1. Li<sub>2</sub>CuSbS<sub>4</sub> [No. 7]: PET-MAD-S 1.6 (machine-learned potential) formation enthalpy -0.8 eV per atom
2. NbCu<sub>3</sub> [No. 225]: RPA@r2SCAN formation enthalpy 0.1 eV per atom
3. Cs<sub>6</sub>RbKAu<sub>4</sub>P<sub>4</sub> [No. 8]: DFT (PBEsol) formation enthalpy -0.5 eV per atom
4. SrIn<sub>2</sub>SnO<sub>6</sub> [No. 148]: LAK (remark: doubtful: it includes the strain energy of another functional's geometry) formation enthalpy -2.2 eV per atom
5. V<sub>6</sub>CO<sub>2</sub> [No. 162]: DFT (PBEsol) formation enthalpy -1.1 eV per atom
6. Gd<sub>4</sub>PdO<sub>7</sub> [No. 12]: DFT (r2SCAN) (remark: doubtful: it includes the strain energy of another functional's geometry) formation enthalpy -3.2 eV per atom
7. CsRbPdC<sub>2</sub> [No. 156]: DFT (r2SCAN) formation enthalpy -0.1 eV per atom
8. K<sub>2</sub>SrPbSn<sub>2</sub>O<sub>7</sub> [No. 143]: DFT (r2SCAN) formation enthalpy -1.8 eV per atom
9. In<sub>5</sub>AlAs<sub>6</sub> [No. 6]: DFT (PBEsol) formation enthalpy -0.2 eV per atom
10. La2Te2HF [P-6m2]: PET-MAD-S 1.6+D3(BJ) (machine-learned potential) formation enthalpy -2.3 eV per atom
11. LiRhS2 [R-3m]: DFT (r2SCAN) formation enthalpy -0.9 eV per atom
12. PbSn<sub>2</sub>ZnSe<sub>4</sub> [No. 25]: DFT (r2SCAN) formation enthalpy -0.5 eV per atom
13. Zr<sub>3</sub>VC<sub>3</sub>N [No. 160]: PET-MAD-S 1.6 (machine-learned potential) formation enthalpy -1.2 eV per atom
14. Sn<sub>2</sub>In<sub>2</sub>Te<sub>5</sub> [No. 156], P3m1 configuration, 21% heteroatomic pairs: hybrid DFT (HSE06) (remark: doubtful: it includes the strain energy of another functional's geometry) formation enthalpy -0.3 eV per atom
15. Rh3Ni5 [I-4m2]: TM (remark: doubtful: it includes the strain energy of another functional's geometry) formation enthalpy 0.0 eV per atom
16. Ba<sub>2</sub>PbWO<sub>6</sub> [No. 12]: DFT-LDA (remark: doubtful: it includes the strain energy of another functional's geometry) formation enthalpy -2.6 eV per atom
17. Ga<sub>2</sub>Al<sub>5</sub>As<sub>4</sub>Bi<sub>3</sub> [No. 160]: DFT (PBEsol) formation enthalpy -0.1 eV per atom
18. KS [No. 194], from an initial WZ structure: DFT (r2SCAN) formation enthalpy -0.3 eV per atom [experimental value: K2S2 (P-62m): formation enthalpy -432.2 kJ/mol (298 K)]
19. InAl<sub>5</sub>P<sub>5</sub>Sb [No. 8]: DFT (PBEsol) formation enthalpy -0.4 eV per atom
20. TaW<sub>6</sub>Ru [No. 123]: rev-vdW-DF2 formation enthalpy 0.0 eV per atom
21. Pb<sub>2</sub>HfTiO<sub>6</sub> [No. 123]: rSCAN formation enthalpy -2.7 eV per atom
22. Rb<sub>2</sub>K<sub>2</sub>CdBi<sub>2</sub> [No. 166]: SCAN (remark: doubtful: it includes the strain energy of another functional's geometry) formation enthalpy -0.4 eV per atom
23. AgCuAlInSe<sub>4</sub> [No. 82]: DFT (PBEsol) formation enthalpy -0.5 eV per atom
24. Ge<sub>3</sub>Sn<sub>3</sub>Se<sub>4</sub>Te<sub>2</sub> [No. 12]: PET-OMAD-S (machine-learned potential) formation enthalpy -0.2 eV per atom